1. [Ta(NH₂O)(OH)₄(H₂O)]⁰(aq), pentagonal bipyramidal, singlet, ligand bound by 1 O on N and 1 amine N; ligand, in any protonation state: hydroxylamine: B3LYP-D4/C-PCM with 12 explicit outer waters mean bond length from Ta to the ligand's O on N 2.034 Å, mean bond length from Ta to the ligand's amine N 2.198 Å, mean bond length from Ta to hydroxide 1.992 Å, mean bond length from Ta to water 2.265 Å, number of hydrogen bonds donated to the outer waters 6, number of hydrogen bonds accepted from the outer waters 6